First-principles data

According to r2SCAN+rVV10, the reaction Ga-O + HBr → Ga-Br + H-O of one molecule with one Ga-O bond in Ga2O3 (amorphous) (at one 2.01 Å bond picked as typical, with the attacked Ga bonded to 6 O, and the leaving O to 3 Ga at angles of 107° and 131° to the bond, before the molecule comes) (remark: a learned potential made the glass) has a Bader charge of the attacked Ga of 2.02 e and a Bader charge of the leaving O of -1.30 e.